Simulation summary

Compound  Case  Method  Result
fifth transition state in the aqueous cleavage of the Si-Si bond of SiF3-Si(OH)3 (a cluster model of silicon) by F⁻  3 further explicit waters, etchant at 1 mol/L, associative path; at this point: 2 H transfers  B3LYP-D4/C-PCM  length of the Si–Si bond to the leaving group 4.394 angstrom; magnitude of the imaginary frequency ν‡ 846 cm^-1
third transition state in the aqueous cleavage of the Si-Si bond of Si(OH)3-SiF3 (a cluster model of silicon) by F⁻  3 further explicit waters, etchant at 1 mol/L, associative path; at this point: Si-O forms and H transfer  B3LYP-D4/C-PCM  length of the Si–Si bond to the leaving group 4.103 angstrom; magnitude of the imaginary frequency ν‡ 1109 cm^-1
second transition state in the aqueous oxidation of the Si-Si bond of Si(OH)3-Si(GeH3)3 (a cluster model of SiGe) by H2O2  3 further explicit waters, etchant at 1 mol/L, multistep oxidation; at this point: Si-O forms, Si-Si breaks, O-O breaks and 2 H transfers  B3LYP-D4/C-PCM  length of the Si–Si bond to the leaving group 2.451 angstrom; magnitude of the imaginary frequency ν‡ 429 cm^-1
first transition state in the aqueous oxidation of the Si-Si bond of Si(SiH3)F2-SiH3 (a cluster model of silicon) by H2O2  6 further explicit waters, etchant at 1 mol/L, multistep oxidation; at this point: Si-O forms and H transfer  B3LYP-D4/C-PCM  length of the Si–Si bond to the leaving group 2.360 angstrom; magnitude of the imaginary frequency ν‡ 307 cm^-1; length of the partially formed Si-O bond 1.983 angstrom; forming bond–leaving group bond angle 86 °
the first transition state in the aqueous oxidation of the Si-Si bond of SiF3-SiH2PH2 (a cluster model of phosphorus-doped silicon) by H2O2  3 further explicit waters, etchant at 1 mol/L, multistep oxidation; at this point: Si-O forms  B3LYP-D4/C-PCM  length of the Si–Si bond to the leaving group 2.337 angstrom; magnitude of the imaginary frequency ν‡ 103 cm^-1; length of the partially formed Si-O bond 2.215 angstrom; forming bond–leaving group bond angle 84 °
the third transition state in the aqueous cleavage of the Si-Si bond of Si(SiH3)F2-SiH3 (a cluster model of silicon) by F⁻  6 further explicit waters, etchant at 1 mol/L, associative path; at this point: H transfer  B3LYP-D4/C-PCM  length of the Si–Si bond to the leaving group 4.709 angstrom; magnitude of the imaginary frequency ν‡ 513 cm^-1
third transition state in the aqueous cleavage of the Si-Si bond of SiH2F-SiH3 (a cluster model of silicon) by F⁻ with NH4⁺  3 further explicit waters, etchant at 1 mol/L, its parts already together, associative path; at this point: 2 H transfers  B3LYP-D4/C-PCM  length of the Si–Si bond to the leaving group 4.261 angstrom; magnitude of the imaginary frequency ν‡ 1208 cm^-1
second transition state in the aqueous oxidation of the Si-Si bond of SiH(OSiH3)2-SiH3 (a cluster model of silicon's native oxide) by peracetic acid with HF  3 further explicit waters, etchant at 1 mol/L, its parts already together, multistep oxidation; at this point: Si-O forms, Si-Si breaks, O-O breaks and H transfer  B3LYP-D4/C-PCM  length of the Si–Si bond to the leaving group 2.427 angstrom; magnitude of the imaginary frequency ν‡ 470 cm^-1
the intermediate in the aqueous oxidation of the Si-Si bond of Si(OH)3-SiH2CH3 (a cluster model of carbon-doped silicon) by HO2⁻  3 further explicit waters, etchant at 1 mol/L, multistep oxidation; at this point: adduct  B3LYP-D4/C-PCM  length of the Si–Si bond to the leaving group 2.367 angstrom
intermediate in the aqueous oxidation of the Si-Si bond of SiHF2-SiH3 (a cluster model of silicon) by peracetic acid with HF  3 further explicit waters, etchant at 1 mol/L, its parts already together, multistep oxidation; at this point: adduct  B3LYP-D4/C-PCM  length of the Si–Si bond to the leaving group 2.351 angstrom; length of the new Si-O bond 1.919 angstrom; angle between the newly bound group and the leaving group at the reaction center 93 °
second transition state in the aqueous oxidation of the Si-Si bond of SiH2(OH)-SiH3 (a cluster model of silicon) by H2O2 with NH3  3 further explicit waters, etchant at 1 mol/L, its parts already together, multistep oxidation; at this point: Si-O forms, Si-Si breaks, O-O breaks and H transfer  B3LYP-D4/C-PCM  length of the Si–Si bond to the leaving group 2.456 angstrom; magnitude of the imaginary frequency ν‡ 313 cm^-1
second intermediate in the aqueous cleavage of the Si-Si bond of SiF3-SiH2OH (a cluster model of silicon) by water  3 further explicit waters, in pure water, associative path; at this point: with the bond broken and a new group on the center  B3LYP-D4/C-PCM  length of the Si–Si bond to the leaving group 4.444 angstrom; length of the new Si-O bond 1.580 angstrom; angle between the newly bound group and the leaving group at the reaction center 79 °
first intermediate in the aqueous cleavage of the Si-Si bond of SiHF2-SiH3 (a cluster model of silicon) by water (helped by NH3)  3 further explicit waters, etchant at 1 mol/L, associative path; at this point: adduct  B3LYP-D4/C-PCM  length of the Si–Si bond to the leaving group 2.360 angstrom; length of the new Si-O bond 1.697 angstrom; angle between the newly bound group and the leaving group at the reaction center 121 °
second intermediate in the aqueous oxidation of the Si-Si bond of Si(OH)3-SiH2OH (a cluster model of silicon) by H2O2  3 further explicit waters, etchant at 1 mol/L, multistep oxidation; at this point: adduct  B3LYP-D4/C-PCM  length of the Si–Si bond to the leaving group 2.363 angstrom
first transition state in the aqueous oxidation of the Si-Si bond of SiH(OSiH3)2-SiH3 (a cluster model of silicon's native oxide) by ClO⁻  3 further explicit waters, etchant at 1 mol/L, multistep oxidation; at this point: Si-O forms  B3LYP-D4/C-PCM  length of the Si–Si bond to the leaving group 2.338 angstrom; magnitude of the imaginary frequency ν‡ 35 cm^-1; length of the partially formed Si-O bond 2.410 angstrom; forming bond–leaving group bond angle 80 °
third transition state of the wet etch of Si by aqueous HF2⁻, for cleavage of the Si-Si bond of the cluster Si(SiH3)F2-SiH3  4 further explicit waters, etchant at 1 mol/L, associative path; at this point: Si-Si breaks  B3LYP-D4/C-PCM  length of the Si–Si bond to the leaving group 3.108 angstrom; magnitude of the imaginary frequency ν‡ 109 cm^-1
second transition state in the aqueous cleavage of the Si-Si bond of Si(OH)2-Si on an edge of a ten-atom cage cut from silicon and capped with H, as on a (100) face (a cluster model of silicon) by NH2O⁻  3 further explicit waters, etchant at 1 mol/L, associative path; at this point: Si-Si breaks  B3LYP-D4/C-PCM  length of the Si–Si bond to the leaving group 3.082 angstrom; magnitude of the imaginary frequency ν‡ 53 cm^-1
fourth transition state in the aqueous cleavage of the Si-Si bond of SiF3-SiH2SiH3 (a cluster model of silicon) by F⁻  3 further explicit waters, etchant at 1 mol/L, associative path; at this point: 2 H transfers  B3LYP-D4/C-PCM  length of the Si–Si bond to the leaving group 5.427 angstrom; magnitude of the imaginary frequency ν‡ 399 cm^-1
intermediate in the gas-phase formation of Ru(CH2CHCH2)2(SiH3)2 from Ru(CH2CHCH2)2 and Si2H6 via oxidative addition  singlet spin state, old bonds retained alongside the new  ωB97X-D3(BJ)  length of the Si-Si bond cleaved in the reaction 2.25 angstrom; Mayer BO for the Si-Si bond that undergoes cleavage 0.98; separation of the ruthenium and silicon atoms between which the reaction forms a bond 2.51 angstrom; Ru–Si Mayer BO (bond made in the reaction) 0.47
second intermediate of Si–Si bond scission in Si(SiH3)F2–SiH3 (Si cluster model) by aqueous HF2⁻  2 further explicit waters, etchant at 1 mol/L, associative path; at this point: with the bond broken and a new group on the center  B3LYP-D4/C-PCM  length of the Si–Si bond to the leaving group 4.118 angstrom
intermediate along the aqueous H2SO5 oxidation pathway of the Si–Si bond in the silicon model cluster SiF3-SiH3  3 further explicit waters, etchant at 1 mol/L, its parts already together, multistep oxidation; at this point: adduct  B3LYP-D4/C-PCM  length of the Si–Si bond to the leaving group 2.362 angstrom; length of the new Si-O bond 1.848 angstrom; angle between the newly bound group and the leaving group at the reaction center 85 °
third transition state in the aqueous cleavage of the Si-Si bond of SiH(NH2)2-SiH3 (a cluster model of silicon-rich nitride) by F⁻  3 further explicit waters, etchant at 1 mol/L, associative path; at this point: H transfer  B3LYP-D4/C-PCM  length of the Si–Si bond to the leaving group 4.641 angstrom; magnitude of the imaginary frequency ν‡ 1334 cm^-1
first intermediate in the aqueous cleavage of the Si-Si bond of Si(OH)2-Si on an edge of a ten-atom cage cut from silicon and capped with H, as on a (100) face (a cluster model of silicon) by OH⁻ with N(CH3)4⁺  3 further explicit waters, etchant at 1 mol/L, its parts already together, associative path; at this point: adduct  B3LYP-D4/C-PCM  length of the Si–Si bond to the leaving group 2.500 angstrom
first transition state in the aqueous cleavage of the Si-Si bond of Si(SiH3)3-SiH3 (a cluster model of silicon) by acid hydrolysis with H3O⁺  3 further explicit waters, etchant at 1 mol/L, dissociative path; at this point: Si-Si breaks and 2 H transfers  B3LYP-D4/C-PCM  length of the Si–Si bond to the leaving group 2.581 angstrom; magnitude of the imaginary frequency ν‡ 1161 cm^-1